DFT results

Formula; Symmetry; Case; Theory; Conductivity mass with 10²⁰ electrons per cm³ at 300 K [mₑ]; Peak power factor with electrons at 300 K for 10 fs [μW/(cm K²)]; Peak power factor with electrons at 300 K for 10 fs along the best axis [μW/(cm K²)]; Conductivity mass with 10²⁰ holes per cm³ at 300 K [mₑ]
HfMoTe2SeS; P-3m1; temperature: 300, doping: 20; r²SCAN with spin-orbit coupling; 0.58; 9.4; 14.2; 1.92